At the RPBE level, the O_i-v_Al associate in Al3Nb [I4/mmm, tetragonal] (Al vacancy at Wyckoff 2b, D0_22 structure) (remark: not checked against measurements) shows a formation energy relative to that of O's most stable site (extreme Al-rich limit, where a native defect costs no energy) of 3.55 eV, a formation energy relative to that of O's most stable site (extreme Nb-rich limit, where a native defect costs no energy) of 0.75 eV and a formation energy relative to that of O's most stable site (chemical potentials midway between their two extremes) of 1.64 eV. According to r2SCAN, the O_i-v_Al associate in Ru2Al3 [I4/mmm, tetragonal] (V_Al on the 2a site) (remark: not checked against measurements; a lower pair with a displaced host atom isn't counted; only metastable, as the same atoms are lower as a pair) has a formation energy relative to that of O's most stable site (extreme Ru-rich limit, where a native defect costs no energy) of 1.95 eV, a formation energy relative to that of O's most stable site (extreme Al-rich limit, where a native defect costs no energy) of 4.96 eV and a formation energy relative to that of O's most stable site (chemical potentials midway between their two extremes) of 3.19 eV. According to RPBE, interstitial O next to a vacancy of Ta in Ta [Im-3m] (remark: not checked against measurements) has a formation energy relative to that of O's most stable site of 1.95 eV. At the RPBE level, O substituting for Cu in an off-center position in Cu2Al3 [P-3m1, trigonal] (remark: not checked against measurements; a lower pair with a displaced host atom isn't counted) shows a formation energy relative to that of O's most stable site (extreme Cu-rich limit, where a native defect costs no energy) of 0.04 eV. According to RPBE, the O_i-v_Ru associate in RuAl [Pm-3m, cubic] (in a hole beside the vacant site) (remark: not checked against measurements; a lower pair with a displaced host atom isn't counted) has a formation energy relative to that of O's most stable site (extreme Ru-rich limit, where a native defect costs no energy) of 0.99 eV, a formation energy relative to that of O's most stable site (extreme Al-rich limit, where a native defect costs no energy) of 0.00 eV and a formation energy relative to that of O's most stable site (chemical potentials midway between their two extremes) of 0.47 eV.